Computed values

Within ωB97X-D3(BJ), the saddle point for the gas-phase W(CH₃O)F₅ + CH₃OH → W(CH₃O)₂F₄ + HF protonolysis reaction (on the singlet surface) is found to have a length of the forming H–F bond of 1.05 Å and a Mayer bond order of the forming H-F bond of 0.65.
Within ωB97X-D3(BJ), the post-reaction complex of the gas-phase protolysis RhF₆ + CH₃C(O)OH → Rh(CH₃C(O)O)F₅ + HF (spin-3/2 state) is found to have a d(H–F) for the bond formed by the reaction of 0.95 Å and a Mayer bond order (MBO) of the H–F bond created during the reaction of 0.89.
Within ωB97X-D3(BJ), the saddle point for the gas-phase WF₄I₂ + HI → WF₃I₃ + HF protonolysis reaction (on the singlet surface) is found to have a length of the forming H–F bond of 1.34 Å and a Mayer bond order of the forming H-F bond of 0.23.
Within ωB97X-D3(BJ), the pre-reactive complex of the gas-phase protonolysis reaction RuOF₄ + (CH₃)₂NNH₂ -> RuO(CH₃N(CH₃)NH)F₃ + HF (singlet spin state) is found to have a d(H–F) for the bond formed by the reaction of 2.02 Å and a Mayer bond order (MBO) of the H–F bond created during the reaction of 0.03.
the product complex (PC) for NbF₅ + HBr → NbBrF₄ + HF (protolysis, gas phase) (singlet spin state) was studied in ωB97X-D3(BJ), where its d(H–F) for the bond formed by the reaction equals 0.95 Å and its Mayer bond order (MBO) of the H–F bond created during the reaction equals 0.89.
the product complex of the gas-phase protolysis ZrF3I + HI → ZrF2I2 + HF (singlet) was studied in ωB97X-D3(BJ), where its d(H–F) for the bond formed by the reaction equals 0.95 Å and its Mayer bond order (MBO) of the H–F bond created during the reaction equals 0.87.
Within ωB97X-D3(BJ), the saddle point for the gas-phase PtF₆ + HCOOH → Pt(HCOO)F₅ + HF protonolysis reaction (triplet pathway) is found to have a length of the forming H–F bond of 0.94 Å and a Mayer bond order of the forming H-F bond of 0.92.